Calculated properties

| formula | symmetry | theory | formation energy from the elements [eV per atom] |
|---|---|---|---|
| Ga2Nb3 | P4/mbm | r²SCAN | -0.45 |